First-principles data

r²SCAN run on AcInGe (space group Imma, orthorhombic), (101) surface finished: work function = 2.49 eV